Cd₃Zn₃SeTe₅ in P3m1, +3% uniaxial strain along [0001], other dimensions held | HSE06 hybrid DFT | avg. NN distance r_NN: 2.717 Å | smallest first-neighbour distance of zinc: 2.515 Å | longest Zn bond length in the first coordination shell: 2.720 Å
Zn₄S₂SeTe in Amm2 | r2SCAN meta-GGA | calculated direct band gap: 1.300 eV
LiTiIrSn in F4̄3m | AM05 | calculated electronic band gap: 0.96 eV
RbBiTe₂ in R3̄m | DFT (PBEsol) | ΔE_f: -0.60 eV/atom
BaSrAuSb in F4̄3m | DFT (PBEsol) (remark: doubtful) | static dielectric constant: 34.6
Ba₂Au₂Zn in Immm | PET-OMat-S (machine-learned potential) | wavenumber of the lowest-lying optical phonon at the Brillouin zone centre (negative if imaginary): 44.05 1/cm
Y₆WO₁₂ in R3̄, +2.4% uniaxial strain along [0001], other dimensions held | DD-RSH-CAM | calculated direct band gap: 6.138 eV
MgHgSe₂ in Cm | DFT-LDA | ΔE_f: -0.75 eV/atom